Sn4Se3Te, sheet, +2.25% biaxial strain in its plane | hybrid DFT (HSE06) | VBM depth below vacuum: 4.92 eV
MgCd4Zn3S8 (P3m1) | DFT-LDA | electron effective mass: 0.14 m₀
Zr2Ir2Cu (C2/c), on the lattice of Zr2Co2Cu | SOGGA11 | N(E) within ~0.2 eV of EF: 0.770 states/eV per atom
wurtzite indium monoarsenide, uniaxial [0001] strain of +2% | DFT (r2SCAN) | unit cell dimension a: 4.294 Å | c: 7.225 Å | density: 5.461 g cm⁻³ | average nearest-neighbor distance: 2.649 Å | distance from arsenic to the closest atom in its first coordination shell: 2.649 Å | maximum first-shell bond length around arsenic: 2.680 Å [measured: unstrained InAs (wurtzite, P63mc): a = 4.274 Å; unstrained InAs (zincblende, F-43m): density 5.667 g/cm³]
Si3As4 (P-43m, no. 215), uniaxial [111] strain of -4.5% | GW (G0W0 from PBE) | calculated energy gap: 0.54 eV
TiCo4Cu (F-43m) | DFT (r2SCAN) (remark: doubtful) | ΔEf: -0.09 eV/atom
double perovskite strontium aluminum tantalate (Fm-3m, no. 225) | DFT (r2SCAN) | calculated energy gap: 4.11 eV
Zr6In2N (P4/mmm, no. 123), uniaxial [110] strain of +0.5% | DFT (r2SCAN) | avg. transverse strain εT: -0.185 %
MgHg2Te3 (P-3m1, no. 164) | LAK | N(E) within ~0.2 eV of EF: 0.525 states/eV per atom
LaAl2Si2 (P-3m1, no. 164) | optB88-vdW | ΔEf: -0.46 eV/atom
Ti2CdBr4 (C2/m, no. 12) | hybrid DFT (HSE06) | calculated energy gap: 0.00 eV
RhNi2Cu2Al5 (P4mm, no. 99), (001) biaxial strain, ε = +1% | DFT (r2SCAN) | unit cell dimension a: 2.970 Å | c: 14.29 Å | density: 6.356 g cm⁻³ | average nearest-neighbor distance: 2.522 Å | distance from nickel to the closest atom in its first coordination shell: 2.478 Å | maximum first-shell bond length around nickel: 2.970 Å